Calculated properties

Au3Zr4 [I4/mmm] by r2SCAN → formation energy -0.52 eV/atom
LiNbNiO4 [P4_322] by r²SCAN+U → formation energy -2.37 eV/atom
Ca4CdSe5 [R3m] by r²SCAN+rVV10 → formation energy -1.72 eV/atom
Mg2Zn5 [P6/mmm], spin-unpolarized by r2SCAN → formation energy -0.04 eV/atom
Sc2AlSi [Amm2] by r2SCAN → formation energy -0.66 eV/atom
B2C6Ca [Fmm2] by HSEsol → formation energy -0.18 eV/atom
HfN4Ti4 [I4/m] by r2SCAN → formation energy -1.78 eV/atom
As2CdSr2 [Cmc2_1] by optB86b-vdW → formation energy -1.01 eV/atom
ordered Mg0.75Cd0.25S [P-43m] by r2SCAN → formation energy -1.44 eV/atom
ClHg27S26 [F-43m] by HSE06 → formation energy -0.25 eV/atom
InRuSc [P-62m] by r2SCAN → formation energy -0.40 eV/atom
AgAlO8Si3 [P-1] by r2SCAN → formation energy -2.75 eV/atom